Computed values

According to r²SCAN, TiVMoRu (space group F-43m) has a formation energy of -0.38 eV per atom.
At the LDA+U level, Cu<sub>3</sub>VSe<sub>3</sub>Te (space group No. 160) shows a hole mass (harmonic mean over directions) of 0.450 m_e, a shear modulus (Hill average) of 21.80 GPa, a Young's modulus (Hill average) of 55.31 GPa, an elastic constant C11 of 66.00 GPa and an elastic constant C12 of 23.59 GPa.